Simulation summary

Within HSE06 ΔSCF on r2SCAN+rVV10 geometries, a surface O atom (bonded to H and 2 Hf; donating an H bond to Br; 0.2 Å below the adsorbate-free surface's top heavy atom) beside reacted HBr (split into Br (on Hf) and H (on O)) on OH-terminated m-HfO2(001) (7.6 bridging OH nm⁻²) (coverage 0.95 per nm²) (remark: its lab check passed, but had no case like this; other products may be lower) is found to have a core-level O 1s binding energy (from the vacuum level of the adsorbate-free surface, calibrated to one measured line) of 536.82 eV and a core-level O 1s binding-energy shift (relative to the substrate's own line) of 1.51 eV.